Relaxed structures from a DFT study of Ti at the Σ11 (332)[1-10] symmetric tilt grain boundary in fcc Al

They can include metastable forms and reference structures, such as a clean host or a free molecule. Learned potentials proposed many of the starting structures, and made any amorphous part.

A periodic cell (Al203Ti), relaxed in r2SCAN with the first 30 atoms held:
204
Lattice="8.4739 0 0 0 13.2488 0 0 0 29.6866" pbc="T T T"
Al 0.706 9.904 0.593
Al 3.531 9.904 0.593
Al 6.355 9.904 0.593
Al 2.118 12.326 0.633
Al 4.943 12.326 0.633
Al 7.768 12.326 0.633
Al 0.706 1.39 1.273
Al 3.531 1.39 1.273
Al 6.355 1.39 1.273
Al 2.118 3.898 1.685
Al 4.943 3.898 1.685
Al 7.768 3.898 1.685
Al 0.706 6.35 1.852
Al 3.531 6.35 1.852
Al 6.355 6.35 1.852
Al 0.706 12.974 27.834
Al 3.531 12.974 27.834
Al 6.355 12.974 27.834
Al 2.118 10.523 28.001
Al 4.943 10.523 28.001
Al 7.768 10.523 28.001
Al 0.706 8.014 28.413
Al 3.531 8.014 28.413
Al 6.355 8.014 28.413
Al 0.706 3.279 29.094
Al 3.531 3.279 29.094
Al 6.355 3.279 29.094
Al 2.118 5.701 29.053
Al 4.943 5.701 29.053
Al 7.768 5.701 29.053
Al 2.125 8.664 2.563
Al 4.951 8.665 2.563
Al 7.774 8.665 2.564
Al 0.713 11.176 2.97
Al 3.537 11.175 2.97
Al 6.362 11.175 2.967
Al 2.124 0.279 3.393
Al 4.948 0.277 3.391
Al 7.773 0.276 3.39
Al 0.719 2.686 3.806
Al 3.541 2.687 3.807
Al 6.368 2.686 3.811
Al 2.137 5.124 4.165
Al 4.961 5.122 4.168
Al 7.784 5.121 4.169
Al 0.722 7.48 4.649
Al 3.546 7.48 4.65
Al 6.37 7.481 4.648
Al 2.131 9.917 5.081
Al 4.954 9.913 5.076
Al 7.783 9.915 5.074
Al 0.726 12.327 5.543
Al 3.544 12.328 5.542
Al 6.374 12.321 5.539
Al 4.957 1.487 5.939
Al 7.786 1.485 5.938
Al 2.133 1.483 5.958
Al 0.727 3.884 6.347
Al 3.55 3.884 6.349
Al 6.376 3.886 6.354
Al 2.146 6.28 6.78
Al 4.973 6.279 6.772
Al 7.795 6.278 6.772
Al 0.738 8.697 7.191
Al 3.559 8.698 7.191
Al 6.385 8.698 7.19
Al 4.97 11.099 7.642
Al 7.795 11.098 7.643
Al 2.144 11.108 7.66
Al 0.739 0.269 8.11
Al 3.554 0.267 8.111
Al 6.383 0.271 8.063
Al 2.148 2.646 8.543
Al 4.971 2.659 8.515
Al 7.798 2.659 8.513
Al 0.738 5.072 8.914
Al 3.564 5.073 8.914
Al 6.388 5.062 8.916
Al 2.155 7.505 9.311
Al 4.977 7.482 9.309
Al 7.805 7.483 9.306
Al 0.747 9.909 9.778
Al 3.571 9.906 9.777
Al 6.393 9.876 9.756
Al 4.999 12.311 10.169
Al 7.794 12.31 10.17
Al 2.161 12.34 10.266
Al 6.394 1.412 10.699
Al 0.749 1.407 10.751
Al 3.566 1.404 10.751
Al 2.158 3.888 11.03
Al 4.977 3.853 11.05
Al 7.811 3.854 11.05
Al 0.748 6.301 11.445
Al 3.579 6.301 11.444
Al 6.399 6.279 11.45
Al 4.99 8.637 11.876
Al 7.81 8.637 11.878
Al 2.164 8.65 11.883
Al 6.401 11.15 12.256
Al 0.732 11.169 12.284
Al 3.593 11.17 12.283
Ti 2.158 0.217 13.033
Al 4.986 0.196 13.028
Al 7.815 0.19 13.038
Al 0.763 2.66 13.165
Al 3.569 2.655 13.165
Al 6.401 2.671 13.165
Al 2.166 5.159 13.535
Al 4.991 5.187 13.571
Al 7.815 5.189 13.571
Al 0.763 7.49 14.207
Al 3.58 7.491 14.206
Al 6.409 7.501 14.192
Al 2.171 9.942 14.227
Al 5.003 9.909 14.247
Al 7.81 9.91 14.246
Al 2.168 3.309 15.444
Al 4.994 3.309 15.436
Al 7.81 3.312 15.437
Al 0.732 0.902 15.451
Al 3.601 0.897 15.452
Al 6.403 0.884 15.502
Al 2.162 11.87 16.017
Al 4.997 11.81 16.112
Al 7.802 11.811 16.112
Al 0.761 9.33 16.509
Al 3.575 9.329 16.508
Al 6.404 9.31 16.528
Al 2.169 6.867 16.665
Al 4.993 6.858 16.663
Al 7.817 6.859 16.666
Al 6.397 4.548 17.406
Al 0.746 4.557 17.411
Al 3.577 4.555 17.411
Al 2.16 2.038 17.79
Al 4.986 2.045 17.815
Al 7.81 2.044 17.817
Al 0.755 12.934 18.192
Al 3.567 12.935 18.191
Al 6.397 12.935 18.233
Al 2.157 10.526 18.626
Al 4.98 10.519 18.639
Al 7.807 10.518 18.64
Al 0.74 8.082 18.989
Al 3.566 8.082 18.989
Al 6.388 8.078 18.996
Al 2.155 5.728 19.488
Al 4.979 5.726 19.486
Al 7.803 5.724 19.487
Al 0.745 3.289 19.918
Al 3.566 3.288 19.918
Al 6.393 3.287 19.915
Al 2.151 0.878 20.36
Al 4.974 0.88 20.375
Al 7.804 0.879 20.374
Al 0.741 11.718 20.765
Al 3.563 11.718 20.765
Al 6.389 11.713 20.764
Al 2.148 9.309 21.168
Al 4.974 9.306 21.174
Al 7.799 9.308 21.176
Al 0.731 6.918 21.605
Al 3.557 6.919 21.607
Al 6.381 6.918 21.611
Al 2.143 4.502 22.034
Al 4.967 4.499 22.032
Al 7.793 4.5 22.03
Al 0.736 2.093 22.493
Al 3.558 2.091 22.492
Al 6.383 2.091 22.487
Al 2.145 12.927 22.91
Al 4.97 12.924 22.911
Al 7.793 12.924 22.911
Al 0.727 10.534 23.335
Al 3.55 10.535 23.336
Al 6.376 10.534 23.341
Al 2.136 8.128 23.747
Al 4.962 8.126 23.748
Al 7.784 8.126 23.748
Al 0.721 5.711 24.143
Al 3.548 5.709 24.145
Al 6.373 5.709 24.149
Al 2.131 3.301 24.608
Al 4.957 3.301 24.607
Al 7.779 3.304 24.606
Al 0.721 0.866 25.037
Al 3.548 0.865 25.035
Al 6.371 0.868 25.032
Al 2.138 11.758 25.519
Al 4.961 11.758 25.521
Al 7.786 11.757 25.517
Al 0.718 9.322 25.878
Al 3.544 9.321 25.879
Al 6.368 9.321 25.879
Al 2.124 6.904 26.295
Al 4.949 6.905 26.293
Al 7.774 6.905 26.295
Al 0.711 4.553 26.716
Al 3.538 4.554 26.717
Al 6.361 4.555 26.721
Al 2.125 2.04 27.122
Al 4.95 2.042 27.122
Al 7.774 2.044 27.121

A periodic cell (Al203Ti), relaxed in r2SCAN with the first 30 atoms held:
204
Lattice="8.4739 0 0 0 13.2488 0 0 0 29.6866" pbc="T T T"
Al 0.706 9.904 0.593
Al 3.531 9.904 0.593
Al 6.355 9.904 0.593
Al 2.118 12.326 0.633
Al 4.943 12.326 0.633
Al 7.768 12.326 0.633
Al 0.706 1.39 1.273
Al 3.531 1.39 1.273
Al 6.355 1.39 1.273
Al 2.118 3.898 1.685
Al 4.943 3.898 1.685
Al 7.768 3.898 1.685
Al 0.706 6.35 1.852
Al 3.531 6.35 1.852
Al 6.355 6.35 1.852
Al 0.706 12.974 27.834
Al 3.531 12.974 27.834
Al 6.355 12.974 27.834
Al 2.118 10.523 28.001
Al 4.943 10.523 28.001
Al 7.768 10.523 28.001
Al 0.706 8.014 28.413
Al 3.531 8.014 28.413
Al 6.355 8.014 28.413
Al 0.706 3.279 29.094
Al 3.531 3.279 29.094
Al 6.355 3.279 29.094
Al 2.118 5.701 29.053
Al 4.943 5.701 29.053
Al 7.768 5.701 29.053
Al 2.127 8.671 2.565
Al 4.949 8.669 2.564
Al 7.776 8.67 2.564
Al 0.714 11.175 2.968
Al 3.538 11.175 2.969
Al 6.363 11.177 2.967
Al 2.124 0.278 3.394
Al 4.949 0.278 3.39
Al 7.774 0.278 3.391
Al 0.719 2.693 3.807
Al 3.544 2.693 3.807
Al 6.367 2.697 3.805
Al 2.138 5.128 4.167
Al 4.96 5.129 4.161
Al 7.79 5.13 4.16
Al 0.726 7.489 4.649
Al 3.543 7.489 4.649
Al 6.372 7.485 4.643
Al 2.133 9.92 5.094
Al 4.956 9.924 5.081
Al 7.784 9.923 5.08
Al 0.724 12.324 5.544
Al 3.549 12.324 5.544
Al 6.373 12.331 5.543
Al 2.138 1.496 5.941
Al 4.963 1.496 5.936
Al 7.786 1.495 5.937
Al 0.731 3.906 6.345
Al 3.551 3.906 6.344
Al 6.378 3.9 6.342
Al 2.146 6.302 6.777
Al 4.974 6.289 6.758
Al 7.794 6.287 6.76
Al 0.736 8.709 7.211
Al 3.561 8.71 7.211
Al 6.385 8.704 7.175
Al 2.145 11.121 7.673
Al 4.97 11.118 7.662
Al 7.795 11.117 7.661
Al 0.733 0.296 8.078
Al 3.56 0.298 8.074
Al 6.383 0.284 8.079
Al 2.154 2.7 8.514
Al 4.978 2.68 8.511
Al 7.804 2.68 8.509
Al 0.744 5.099 8.921
Al 3.573 5.1 8.921
Al 6.394 5.074 8.901
Al 4.991 7.49 9.286
Al 7.798 7.487 9.287
Al 2.158 7.519 9.355
Al 0.755 9.899 9.791
Al 3.564 9.899 9.791
Al 6.399 9.888 9.763
Al 4.98 12.336 10.206
Al 7.811 12.338 10.205
Al 2.159 12.378 10.189
Al 6.391 1.445 10.694
Al 0.738 1.468 10.676
Al 3.569 1.472 10.674
Al 4.983 3.894 11.047
Al 7.812 3.894 11.046
Al 2.163 3.901 11.058
Al 6.403 6.316 11.432
Al 0.76 6.326 11.467
Al 3.568 6.329 11.464
Ti 2.163 8.695 11.912
Al 4.975 8.656 11.859
Al 7.825 8.653 11.863
Al 3.568 11.149 12.264
Al 6.402 11.136 12.275
Al 0.762 11.151 12.263
Al 2.166 0.206 13.01
Al 4.999 0.207 13.02
Al 7.812 0.209 13.015
Al 0.755 2.658 13.164
Al 3.581 2.66 13.162
Al 6.404 2.684 13.157
Al 2.167 5.188 13.586
Al 4.999 5.195 13.568
Al 7.809 5.198 13.572
Al 0.764 7.522 14.146
Al 3.578 7.524 14.147
Al 6.404 7.519 14.187
Al 2.174 9.935 14.283
Al 5.004 9.922 14.254
Al 7.813 9.915 14.255
Al 2.166 3.29 15.438
Al 4.989 3.302 15.431
Al 7.814 3.303 15.433
Al 0.751 0.886 15.479
Al 3.583 0.885 15.479
Al 6.405 0.881 15.48
Al 2.162 11.836 16.096
Al 4.988 11.82 16.111
Al 7.807 11.819 16.107
Al 0.748 9.285 16.514
Al 3.59 9.289 16.515
Al 6.404 9.31 16.534
Al 2.167 6.828 16.6
Al 4.994 6.849 16.666
Al 7.809 6.847 16.662
Al 0.747 4.541 17.402
Al 3.572 4.542 17.399
Al 6.394 4.537 17.406
Al 2.161 2.028 17.809
Al 4.987 2.029 17.809
Al 7.809 2.03 17.808
Al 0.747 12.923 18.229
Al 3.571 12.924 18.23
Al 6.398 12.924 18.227
Al 2.156 10.502 18.623
Al 4.982 10.509 18.639
Al 7.804 10.509 18.639
Al 0.742 8.06 18.983
Al 3.556 8.061 18.984
Al 6.388 8.07 18.998
Al 2.151 5.715 19.489
Al 4.976 5.715 19.485
Al 7.8 5.715 19.485
Al 0.74 3.28 19.916
Al 3.566 3.281 19.914
Al 6.391 3.281 19.918
Al 2.151 0.872 20.378
Al 4.975 0.875 20.378
Al 7.801 0.873 20.378
Al 0.739 11.703 20.771
Al 3.561 11.702 20.772
Al 6.388 11.704 20.771
Al 2.146 9.297 21.168
Al 4.971 9.297 21.175
Al 7.797 9.296 21.175
Al 0.726 6.907 21.608
Al 3.554 6.907 21.611
Al 6.378 6.907 21.605
Al 2.14 4.491 22.03
Al 4.965 4.489 22.032
Al 7.788 4.49 22.031
Al 0.73 2.087 22.491
Al 3.557 2.086 22.491
Al 6.381 2.085 22.494
Al 2.142 12.919 22.914
Al 4.968 12.919 22.913
Al 7.791 12.918 22.912
Al 0.723 10.526 23.342
Al 3.549 10.525 23.342
Al 6.372 10.524 23.334
Al 2.132 8.123 23.748
Al 4.956 8.121 23.749
Al 7.781 8.121 23.748
Al 0.719 5.705 24.146
Al 3.544 5.705 24.145
Al 6.368 5.705 24.147
Al 2.129 3.297 24.611
Al 4.954 3.297 24.61
Al 7.776 3.297 24.61
Al 0.719 0.863 25.037
Al 3.545 0.863 25.036
Al 6.369 0.862 25.04
Al 2.135 11.753 25.519
Al 4.96 11.754 25.518
Al 7.782 11.752 25.519
Al 0.714 9.317 25.88
Al 3.541 9.315 25.88
Al 6.364 9.318 25.88
Al 2.121 6.901 26.293
Al 4.946 6.903 26.293
Al 7.77 6.902 26.293
Al 0.707 4.55 26.72
Al 3.535 4.551 26.72
Al 6.357 4.55 26.719
Al 2.124 2.045 27.125
Al 4.948 2.042 27.123
Al 7.773 2.042 27.125

A slab (Al203Ti), relaxed in r2SCAN with the first 30 atoms held:
204
Lattice="8.4739 0 0 0 13.2488 0 0 0 41.64" pbc="T T F"
Al 0.709 12.989 18.956
Al 3.534 12.989 18.956
Al 6.359 12.989 18.956
Al 2.122 10.526 19.146
Al 4.946 10.526 19.146
Al 7.771 10.526 19.146
Al 0.709 8.009 19.577
Al 3.534 8.009 19.577
Al 6.359 8.009 19.577
Al 0.709 3.292 20.219
Al 3.534 3.292 20.219
Al 6.359 3.292 20.219
Al 2.122 5.7 20.193
Al 4.946 5.7 20.193
Al 7.771 5.7 20.193
Al 0.709 9.916 21.426
Al 3.534 9.916 21.426
Al 6.359 9.916 21.426
Al 2.122 12.325 21.452
Al 4.946 12.325 21.452
Al 7.771 12.325 21.452
Al 0.709 1.384 22.068
Al 3.534 1.384 22.068
Al 6.359 1.384 22.068
Al 2.122 3.902 22.499
Al 4.946 3.902 22.499
Al 7.771 3.902 22.499
Al 0.709 6.365 22.689
Al 3.534 6.365 22.689
Al 6.359 6.365 22.689
Al 2.153 3.143 6.397
Al 4.976 3.143 6.397
Al 7.801 3.143 6.397
Al 0.736 0.781 6.789
Al 3.559 0.782 6.791
Al 6.385 0.782 6.79
Al 2.143 11.676 7.182
Al 4.967 11.676 7.181
Al 7.791 11.676 7.182
Al 0.73 9.319 7.599
Al 3.554 9.318 7.596
Al 6.378 9.318 7.598
Al 2.146 6.955 8.011
Al 4.97 6.956 8.011
Al 7.795 6.955 8.012
Al 0.733 4.573 8.362
Al 3.558 4.573 8.362
Al 6.382 4.573 8.361
Al 2.14 2.103 8.921
Al 4.965 2.103 8.922
Al 7.79 2.103 8.921
Al 0.728 12.937 9.344
Al 3.553 12.937 9.344
Al 6.378 12.937 9.344
Al 2.139 10.535 9.757
Al 4.963 10.535 9.756
Al 7.787 10.535 9.758
Al 0.726 8.137 10.19
Al 3.551 8.137 10.188
Al 6.375 8.137 10.188
Al 2.139 5.722 10.578
Al 4.965 5.722 10.579
Al 7.788 5.722 10.577
Al 0.73 3.332 10.995
Al 3.554 3.332 10.995
Al 6.379 3.332 10.996
Al 2.142 0.908 11.481
Al 4.968 0.908 11.481
Al 7.793 0.909 11.481
Al 0.731 11.731 11.904
Al 3.556 11.732 11.905
Al 6.38 11.732 11.905
Al 2.138 9.328 12.332
Al 4.963 9.328 12.332
Al 7.787 9.328 12.333
Al 0.72 6.919 12.728
Al 3.546 6.919 12.728
Al 6.37 6.92 12.729
Al 2.131 4.514 13.152
Al 4.955 4.514 13.151
Al 7.781 4.514 13.151
Al 0.721 2.116 13.604
Al 3.545 2.116 13.603
Al 6.37 2.117 13.603
Al 2.134 12.948 14.028
Al 4.958 12.948 14.027
Al 7.782 12.948 14.027
Al 0.721 10.56 14.49
Al 3.545 10.56 14.491
Al 6.37 10.56 14.491
Al 2.13 8.136 14.887
Al 4.955 8.136 14.886
Al 7.779 8.136 14.887
Al 0.717 5.726 15.28
Al 3.542 5.726 15.279
Al 6.367 5.726 15.28
Al 2.127 3.314 15.732
Al 4.952 3.314 15.732
Al 7.777 3.314 15.733
Al 0.714 0.883 16.154
Al 3.54 0.882 16.155
Al 6.364 0.883 16.154
Al 2.129 11.775 16.662
Al 4.953 11.774 16.66
Al 7.778 11.775 16.662
Al 0.715 9.329 17.029
Al 3.54 9.328 17.029
Al 6.364 9.329 17.03
Al 2.124 6.916 17.439
Al 4.949 6.916 17.436
Al 7.773 6.916 17.44
Al 0.71 4.568 17.847
Al 3.536 4.567 17.847
Al 6.359 4.567 17.847
Al 2.123 2.055 18.244
Al 4.949 2.054 18.243
Al 7.773 2.055 18.243
Al 2.125 8.678 23.4
Al 4.948 8.679 23.399
Al 7.774 8.676 23.399
Al 0.711 11.192 23.8
Al 3.534 11.192 23.796
Al 6.359 11.193 23.797
Al 2.123 0.291 24.205
Al 4.948 0.286 24.204
Al 7.773 0.29 24.205
Al 0.712 2.703 24.619
Al 3.537 2.701 24.614
Al 6.363 2.701 24.614
Al 2.128 5.143 24.986
Al 4.954 5.147 24.98
Al 7.778 5.145 24.987
Al 0.715 7.503 25.485
Al 3.536 7.501 25.483
Al 6.366 7.5 25.482
Al 2.125 9.938 25.911
Al 4.952 9.934 25.906
Al 7.781 9.936 25.911
Al 0.718 12.345 26.38
Al 3.54 12.347 26.367
Al 6.369 12.348 26.366
Al 2.129 1.502 26.758
Al 4.954 1.505 26.765
Al 7.78 1.501 26.756
Al 0.721 3.928 27.16
Al 3.547 3.924 27.154
Al 6.368 3.921 27.157
Al 2.135 6.316 27.612
Al 4.959 6.313 27.613
Al 7.787 6.315 27.613
Al 0.721 8.732 28.027
Al 3.546 8.727 28.025
Al 6.369 8.727 28.022
Al 2.132 11.13 28.507
Al 4.957 11.127 28.475
Al 7.781 11.13 28.503
Al 0.72 0.287 28.937
Al 3.544 0.29 28.919
Al 6.373 0.289 28.921
Al 2.134 2.704 29.309
Al 4.961 2.69 29.323
Al 7.789 2.703 29.311
Al 3.554 5.099 29.745
Al 6.38 5.096 29.742
Al 0.732 5.125 29.751
Al 4.967 7.513 30.146
Al 2.145 7.535 30.164
Al 7.793 7.539 30.162
Al 3.56 9.936 30.616
Al 6.371 9.934 30.618
Al 0.728 9.956 30.645
Al 2.127 12.331 31.095
Al 4.967 12.318 31.061
Al 7.801 12.332 31.095
Al 0.724 1.523 31.451
Al 3.542 1.488 31.462
Al 6.382 1.491 31.458
Al 2.142 3.917 31.876
Al 4.965 3.889 31.885
Al 7.784 3.913 31.876
Al 0.734 6.319 32.313
Al 3.56 6.305 32.293
Al 6.381 6.302 32.293
Al 2.135 8.732 32.705
Al 4.969 8.741 32.691
Al 7.801 8.731 32.706
Ti 0.732 11.141 33.227
Al 3.545 11.182 33.261
Al 6.392 11.187 33.268
Al 4.965 0.332 33.609
Al 2.122 0.29 33.658
Al 7.817 0.297 33.657
Al 0.724 2.689 34.016
Al 3.548 2.669 34.041
Al 6.381 2.674 34.032
Al 4.969 5.043 34.438
Al 2.155 5.03 34.465
Al 7.777 5.028 34.468
Al 3.557 7.417 34.82
Al 6.386 7.418 34.824
Al 0.736 7.372 34.887
Al 4.972 9.747 35.245
Al 2.152 9.762 35.208
Al 7.795 9.764 35.205

A slab (Al203Ti), relaxed in r2SCAN with the first 30 atoms held:
204
Lattice="8.4739 0 0 0 13.2488 0 0 0 41.64" pbc="T T F"
Al 0.709 12.989 18.956
Al 3.534 12.989 18.956
Al 6.359 12.989 18.956
Al 2.122 10.526 19.146
Al 4.946 10.526 19.146
Al 7.771 10.526 19.146
Al 0.709 8.009 19.577
Al 3.534 8.009 19.577
Al 6.359 8.009 19.577
Al 0.709 3.292 20.219
Al 3.534 3.292 20.219
Al 6.359 3.292 20.219
Al 2.122 5.7 20.193
Al 4.946 5.7 20.193
Al 7.771 5.7 20.193
Al 0.709 9.916 21.426
Al 3.534 9.916 21.426
Al 6.359 9.916 21.426
Al 2.122 12.325 21.452
Al 4.946 12.325 21.452
Al 7.771 12.325 21.452
Al 0.709 1.384 22.068
Al 3.534 1.384 22.068
Al 6.359 1.384 22.068
Al 2.122 3.902 22.499
Al 4.946 3.902 22.499
Al 7.771 3.902 22.499
Al 0.709 6.365 22.689
Al 3.534 6.365 22.689
Al 6.359 6.365 22.689
Al 2.15 3.141 6.391
Al 4.975 3.142 6.389
Al 7.798 3.142 6.392
Al 0.733 0.781 6.784
Al 3.557 0.781 6.783
Al 6.382 0.781 6.783
Al 2.14 11.677 7.179
Al 4.965 11.677 7.179
Al 7.79 11.677 7.179
Al 0.727 9.319 7.597
Al 3.553 9.319 7.599
Al 6.378 9.319 7.598
Al 2.143 6.955 8.009
Al 4.968 6.955 8.008
Al 7.792 6.955 8.008
Al 0.73 4.572 8.359
Al 3.555 4.571 8.358
Al 6.38 4.572 8.357
Al 2.139 2.103 8.916
Al 4.963 2.103 8.915
Al 7.788 2.103 8.917
Al 0.727 12.938 9.341
Al 3.551 12.939 9.34
Al 6.377 12.938 9.339
Al 2.136 10.537 9.756
Al 4.961 10.536 9.756
Al 7.786 10.537 9.755
Al 0.724 8.136 10.185
Al 3.548 8.136 10.187
Al 6.373 8.136 10.186
Al 2.137 5.721 10.576
Al 4.962 5.721 10.575
Al 7.786 5.721 10.575
Al 0.727 3.331 10.992
Al 3.552 3.331 10.991
Al 6.376 3.331 10.991
Al 2.142 0.908 11.477
Al 4.966 0.909 11.478
Al 7.791 0.908 11.478
Al 0.73 11.732 11.903
Al 3.554 11.733 11.903
Al 6.378 11.733 11.903
Al 2.136 9.328 12.331
Al 4.961 9.327 12.329
Al 7.787 9.328 12.33
Al 0.719 6.92 12.726
Al 3.543 6.92 12.727
Al 6.368 6.92 12.726
Al 2.131 4.513 13.148
Al 4.954 4.514 13.149
Al 7.779 4.514 13.147
Al 0.719 2.116 13.599
Al 3.544 2.117 13.601
Al 6.368 2.117 13.6
Al 2.133 12.95 14.027
Al 4.957 12.95 14.027
Al 7.782 12.95 14.026
Al 0.72 10.561 14.489
Al 3.543 10.561 14.488
Al 6.37 10.562 14.488
Al 2.129 8.136 14.885
Al 4.953 8.137 14.885
Al 7.779 8.136 14.885
Al 0.716 5.726 15.277
Al 3.541 5.726 15.278
Al 6.366 5.727 15.277
Al 2.126 3.313 15.731
Al 4.951 3.314 15.729
Al 7.776 3.314 15.729
Al 0.714 0.883 16.154
Al 3.538 0.883 16.153
Al 6.364 0.883 16.153
Al 2.128 11.776 16.661
Al 4.953 11.778 16.661
Al 7.778 11.775 16.661
Al 0.714 9.329 17.028
Al 3.539 9.329 17.029
Al 6.363 9.33 17.028
Al 2.123 6.916 17.438
Al 4.949 6.917 17.436
Al 7.774 6.916 17.439
Al 0.71 4.566 17.845
Al 3.534 4.566 17.845
Al 6.36 4.565 17.845
Al 2.123 2.055 18.244
Al 4.948 2.054 18.241
Al 7.773 2.055 18.243
Al 2.123 8.68 23.408
Al 4.95 8.677 23.402
Al 7.774 8.678 23.403
Al 0.71 11.186 23.803
Al 3.535 11.19 23.8
Al 6.358 11.189 23.801
Al 2.124 0.285 24.208
Al 4.948 0.29 24.204
Al 7.774 0.286 24.208
Al 0.716 2.702 24.613
Al 3.535 2.701 24.611
Al 6.368 2.702 24.61
Al 4.953 5.147 24.978
Al 2.125 5.153 24.983
Al 7.782 5.152 24.982
Al 0.714 7.503 25.51
Al 3.537 7.507 25.5
Al 6.365 7.508 25.497
Al 2.129 9.932 25.92
Al 4.951 9.936 25.919
Al 7.775 9.93 25.92
Al 0.718 12.345 26.376
Al 3.543 12.344 26.373
Al 6.365 12.344 26.374
Al 2.129 1.51 26.755
Al 4.954 1.503 26.755
Al 7.784 1.508 26.755
Al 0.721 3.936 27.147
Al 3.546 3.927 27.137
Al 6.368 3.926 27.134
Al 2.139 6.32 27.627
Al 4.959 6.318 27.603
Al 7.78 6.318 27.626
Al 0.723 8.742 28.062
Al 3.547 8.739 28.062
Al 6.372 8.739 28.063
Al 2.135 11.147 28.506
Al 4.958 11.127 28.516
Al 7.779 11.144 28.506
Al 0.724 0.316 28.926
Al 3.545 0.297 28.927
Al 6.37 0.296 28.923
Al 2.138 2.715 29.31
Al 4.96 2.696 29.292
Al 7.785 2.715 29.309
Al 0.729 5.116 29.749
Al 3.556 5.102 29.712
Al 6.374 5.101 29.719
Al 2.13 7.524 30.181
Al 4.967 7.511 30.174
Al 7.799 7.523 30.181
Al 3.549 9.941 30.682
Al 6.383 9.945 30.681
Al 0.73 9.971 30.655
Al 4.967 12.338 31.085
Al 2.146 12.366 31.067
Al 7.788 12.363 31.069
Al 0.73 1.52 31.474
Al 3.553 1.523 31.456
Al 6.378 1.527 31.458
Al 4.966 3.943 31.84
Al 2.128 3.923 31.874
Al 7.797 3.927 31.875
Ti 0.73 6.293 32.245
Al 3.521 6.319 32.292
Al 6.407 6.318 32.29
Al 2.124 8.689 32.739
Al 7.807 8.696 32.743
Al 4.963 8.703 32.756
Al 0.732 11.178 33.261
Al 3.552 11.199 33.302
Al 6.385 11.2 33.301
Al 2.161 0.335 33.642
Al 4.972 0.34 33.621
Al 7.786 0.333 33.646
Al 3.566 2.726 34.007
Al 6.372 2.73 34.013
Al 0.732 2.701 34.088
Al 2.133 5.074 34.442
Al 4.966 5.103 34.408
Al 7.802 5.079 34.437
Al 0.729 7.415 34.834
Al 3.533 7.426 34.899
Al 6.406 7.424 34.909
Al 2.138 9.799 35.264
Al 4.972 9.775 35.271
Al 7.802 9.803 35.267
